Computed values

## non-defective Al–O bond near the interface of amorphous Al₂O₃ on the SnO(001) surface, 1.5 Å into the amorphous Al2O3 from interface 1, total charge 0, reaction: Al-O + H2 → Al-H + H-O
RPBE results
remark: one path at one site in one model; not checked against measurements
initial-state energy, E_IS, with the lone neutral site and H₂ in the gas phase as the energy zero: 0.72 eV
transition-state energy relative to the isolated neutral site and gas-phase H₂: 1.13 eV
E_FS − E(site⁰) − E(H₂, gas): 0.61 eV

## O vacancy near the amorphous SiO₂/β-Ga₂O₃(2̄01) interface, 5.1 Å into the amorphous SiO2 from interface 1, total charge 0, reaction: Si-Si + H2 → Si-H + H-Si
r2SCAN meta-GGA results
remark: one path at one site in one model; the reactants have a lower arrangement; not checked against measurements
initial-state energy, E_IS, with the lone neutral site and H₂ in the gas phase as the energy zero: 0.47 eV